DFT results

With r2SCAN, we obtain for tetragonal AlCu8 [I4/mmm] a shear modulus μ of 56 GPa and an E of 150 GPa. With r2SCAN, we obtain for rhombohedral NOV3 [R-3] a shear modulus μ of 113 GPa and an E of 291 GPa. Calculations on Mg6Zn3Ga [P63mc] with r2SCAN yield a shear modulus μ of 29 GPa and an E of 74 GPa. With r2SCAN, we obtain for tetragonal Ru2SbZr [I4/mmm] a shear modulus μ of 52 GPa and an E of 143 GPa. Calculations on hexagonal N2SSc3 [P6_3/mmc] with r2SCAN yield a shear modulus μ of 124 GPa and an E of 298 GPa. Calculations on orthorhombic Si2Tc4Y [Cmmm] with PBEsol yield a shear modulus μ of 93 GPa and an E of 237 GPa. With r2SCAN+rVV10, we obtain for YBiTe [I4/mmm] a shear modulus μ of 36 GPa and an E of 91 GPa. With r2SCAN, we obtain for cubic LiSe2Zr [Fd-3m] a shear modulus μ of 36 GPa and an E of 89 GPa. Calculations on triclinic F6SnTi [P1] with r2SCAN yield a shear modulus μ of 13 GPa and an E of 30 GPa. Calculations on Al2SiSe [I-42d] with r2SCAN+rVV10 yield a shear modulus μ of 36 GPa and an E of 91 GPa. With r2SCAN, we obtain for trigonal Mg6NSc2 [P-3m1] a shear modulus μ of 38 GPa and an E of 93 GPa. With r2SCAN+rVV10, we obtain for orthorhombic As4CdGa2Ge [Pmn2_1] a shear modulus μ of 38 GPa and an E of 97 GPa. Calculations on hexagonal ordered Sc3Os3Ge1.5Si0.5B [P-6] with r2SCAN yield a shear modulus μ of 122 GPa and an E of 301 GPa. Calculations on Sc2GeSe4 [R-3m] with r2SCAN+D4 yield a shear modulus μ of 22 GPa and an E of 54 GPa. Calculations on orthorhombic Al4NiSiTi2 [Pmmm] with PBEsol yield a shear modulus μ of 83 GPa and an E of 204 GPa. Calculations on hexagonal Ca2InRh3 [P6_3/mmc] with r2SCAN yield a shear modulus μ of 35 GPa and an E of 94 GPa. With r2SCAN+rVV10, we obtain for monoclinic In4Se5 [C2] a shear modulus μ of 14 GPa and an E of 37 GPa. Calculations on trigonal Ba3IrO9Sc2 [P-3m1] with r2SCAN yield a shear modulus μ of 81 GPa and an E of 203 GPa. Calculations on monoclinic AlMg2N4Ta [Pc] with r2SCAN yield a shear modulus μ of 74 GPa and an E of 190 GPa. With PBEsol, we obtain for tetragonal BaPPtSi2 [I4mm] a shear modulus μ of 63 GPa and an E of 156 GPa. With r2SCAN, we obtain for monoclinic Bi2O7Y2 [P2_1] a shear modulus μ of 51 GPa and an E of 132 GPa. With r2SCAN, we obtain for trigonal Al2Co2Si [P-3m1] a shear modulus μ of 105 GPa and an E of 263 GPa. Calculations on trigonal ordered CdSe0.8S0.2 [P3m1] with r2SCAN+rVV10 yield a shear modulus μ of 14 GPa and an E of 39 GPa. With r2SCAN, we obtain for In6MoO12 [R3] a shear modulus μ of 63 GPa and an E of 166 GPa.